Simulation summary

Formula, Symmetry, System, Functional, Remark, Result
amorphous In-Ga oxide (In:Ga = 2:1), -, "O atom (bonded to 4 In at 2.10 to 2.48 Å), defect-free, quenched sample 5", HSE06 on r2SCAN geometries, such values missed their lab check; a learned potential made the glass, ¹⁷O quadrupole coupling constant (C_Q) 2.71 MHz
"the aqueous cleavage of the Ga-O bond of Ga(OH)2(H2O)-OSn(OH)3 (a cluster model of an oxide of In, Ga, Zn or Sn, such as IGZO or ITO) by oxalic acid", -, "3 further explicit waters, etchant at 1 mol/L, a path on which the metal first binds the new group", r2SCAN-D4/SMD//B3LYP-D4, "this method missed its lab check; includes the metal's uptake of water; the metal may hold too few waters; forms with a further bridge, which can be much lower, were left out", "ΔG of the reactant complex vs. separated reactants (25 °C) -97.5 kJ/mol; relative Gibbs energy of intermediate 1 (bond intact, new group other than H2O on the metal center, 25 °C, separated reactants = 0) -106.8 kJ/mol; G_rel of the 3rd TS (Ga-O bond-breaking step, T = 25 °C, zero at isolated reactants) -91.7 kJ/mol"
fluorite CaF2, -, substitutional Se impurity at the F site, r2SCAN with HSE06 band edges, the host's gap may be too narrow; this method missed its lab check, (0/+) defect level above the top of the valence band 4.05 eV; (0/+) defect level below the bottom of the conduction band 5.40 eV; (-/0) defect level above the top of the valence band 5.11 eV; (-/0) defect level below the bottom of the conduction band 4.34 eV
diamond cubic Si, Fd-3m, "Pt on Si's site next to Sb on Si's site, charge 0, spin 1/2, about Cs symmetry, nucleus: Si with 4 Si at 2.35 to 2.36 Å, 5.91 Å from the atom with the most spin, mean of 2 alike", DD-PBE0 on HSE06 geometries, the isotropic part lacks core polarization, isotropic ²⁹Si hyperfine parameter A_iso -24.4 MHz; ²⁹Si dipolar hyperfine coupling T (A∥ = a_iso + 2T) -3.81 MHz